Ti₄CN₃ in R3̄m, v_C⁰, pure-element reservoirs, 32-atom supercell by optB88-vdW (remark: doubtful: it includes the strain energy of another functional's geometry) -> formation energy 1.48 eV
HfTaAlC in P3̄m1, Al_Ta⁰, pure-element reservoirs, 32-atom supercell by MACE-MPA-0 (machine-learned potential) -> formation energy 1.95 eV
SnPtSSe₃ in P3m1, Sn_Pt⁰, pure-element reservoirs, 24-atom supercell by vdW-DF-cx (remark: doubtful: it includes the strain energy of another functional's geometry) -> formation energy -0.27 eV
NiAg₂Al₃ in P4/mmm, Al_Ni⁰, pure-element reservoirs, 24-atom supercell by MACE-MPA-0 (machine-learned potential) -> formation energy 2.18 eV
GaAl₅As₆ in P3m1, Hᵢ⁰, pure-element reservoirs, 36-atom supercell by MACE-MPA-0 (machine-learned potential) -> formation energy 1.32 eV
W₄S₇Te in P3m1, v_S⁰ (site 3 of 7), pure-element reservoirs, 36-atom supercell by PET-OMat-S+D3(BJ) (machine-learned potential) -> formation energy 3.73 eV
PdNiSi2 in P21/m, neutral Pd vacancy, 32-atom cell, from the pure elements by PET-OMat-S (machine-learned potential) -> formation energy 2.10 eV
W₂Mo₂SSe₇ in Cm, S_Se⁰ (site 5 of 7), pure-element reservoirs, 24-atom supercell by rev-vdW-DF2 (remark: doubtful: it includes the strain energy of another functional's geometry) -> formation energy -0.64 eV
zinc blende beryllium selenide, Seᵢ⁰, 32-atom simulation cell, Be-rich chemical potentials by r2SCAN meta-GGA (remark: doubtful) -> formation energy 6.20 eV
Ta₃NbC₃Si in Immm, v_Ta⁰ (next to 5 C and 1 Si), pure-element reservoirs, 32-atom supercell by r2SCAN meta-GGA -> formation energy 1.28 eV
Ge₃Si₃N₈ in P6̄, v_N⁰ (next to 3 Si), pure-element reservoirs, 28-atom supercell by DFT (PBE) (remark: doubtful: it includes the strain energy of another functional's geometry) -> formation energy 5.48 eV
CaF₂ (calcium fluoride) in I4/mmm, v_F⁰, 24-atom supercell at +1% equibiaxial strain parallel to (001), Ca-rich growth conditions by WC (remark: doubtful: it includes the strain energy of another functional's geometry) -> formation energy 0.66 eV
In₂GaAs₂Sb in P3m1, v_In⁰ (site 4 of 4), pure-element reservoirs, 36-atom supercell by r2SCAN meta-GGA (remark: doubtful: it includes the strain energy of another functional's geometry) -> formation energy 1.83 eV
Bi2Sb2SeTe5 in Cm, neutral Bi-on-Sb antisite (next to 6 Te), 30-atom cell, from the pure elements by r²SCAN+D3(BJ) -> formation energy -0.33 eV
In2ScN3 in Cmc21, neutral Sc vacancy, 24-atom cell, from the pure elements by DFT (PBE) -> formation energy 9.55 eV
BaSrZrGeO₆ in F4̄3m, Sr_Ba⁰, pure-element reservoirs, 40-atom supercell by optB88-vdW (remark: doubtful: it includes the strain energy of another functional's geometry) -> formation energy -0.44 eV
Sc7AlN8 in Cmmm, neutral Al-on-Sc antisite (site 3 of 3), 32-atom cell, from the pure elements by r2SCAN meta-GGA (remark: doubtful: it includes the strain energy of another functional's geometry) -> formation energy 2.04 eV
InAl₅N₆ in R3, v_Al⁰ (site 1 of 3), pure-element reservoirs, 24-atom supercell by DFT-LDA (remark: doubtful: it includes the strain energy of another functional's geometry) -> formation energy 9.42 eV
Hf2ZrTiO8 in I-42m, neutral Hf vacancy, 24-atom cell, from the pure elements by r2SCAN meta-GGA -> formation energy 16.61 eV
ZrNbC₂ in R3̄m, v_Nb⁰, pure-element reservoirs, 28-atom supercell by r2SCAN meta-GGA -> formation energy 6.57 eV
cubic palladium diselenide, v_Pd⁰, 24-atom simulation cell, Se-rich chemical potentials by PET-MAD-S 1.6 (machine-learned potential) -> formation energy -0.23 eV
NbC (niobium carbide) in P6₃/mmc, v_Nb⁰, 36-atom simulation cell, Nb-rich chemical potentials by DFT (PBE) -> formation energy 4.93 eV
Pt₅TlSi in P4/mmm, v_Tl⁰, 28-atom supercell, +2.25% in-plane biaxial strain, (001)-oriented in the ordered crystal's frame, pure-element reservoirs by PET-OMAD-S (machine-learned potential) -> formation energy 2.26 eV
Hf₃SnO₈ in P4̄3m, v_O⁰ (3-fold site), pure-element reservoirs, 24-atom supercell by DFT (PBE) (remark: doubtful) -> formation energy 4.39 eV
Mg₂ZnO₃ in P2₁/m, v_O⁰ (next to 3 Mg and 3 Zn), pure-element reservoirs, 24-atom supercell by SevenNet-0 (machine-learned potential) -> formation energy 5.47 eV
Hf₄ZrN₅ in R3̄m, v_Hf⁰ (site 1 of 2), pure-element reservoirs, 30-atom supercell by PET-OMAD-S (machine-learned potential) -> formation energy 2.39 eV
Al₃As₂Sb in Imm2, v_Sb⁰, pure-element reservoirs, 30-atom supercell by DFT (PBEsol) -> formation energy 3.03 eV
TiSi₃O₈ in Cmmm, v_O⁰ (site 1 of 3), pure-element reservoirs, 24-atom supercell by r2SCAN meta-GGA (remark: doubtful: it includes the strain energy of another functional's geometry) -> formation energy 6.20 eV
monoclinic hafnium oxide, v_O⁰ (3-fold site), 24-atom simulation cell, O-rich chemical potentials by MACE-MPA-0 (machine-learned potential) -> formation energy 6.19 eV
InGa₄N₅ in R3m, In_Ga⁰ (site 3 of 4), pure-element reservoirs, 30-atom supercell by DFT (PBE) -> formation energy 1.27 eV
Pb₂Sn₂S₃Se in P1, v_Pb⁰ (next to 5 S and 1 Se), pure-element reservoirs, 32-atom supercell by PET-OMAD-S (machine-learned potential) -> formation energy 1.01 eV
BP in Imm2, neutral B vacancy, under -1.2% of biaxial strain in the (110) plane, 32-atom cell, B-rich by PBE+D3(BJ) (remark: doubtful: it includes the strain energy of another functional's geometry) -> formation energy 4.09 eV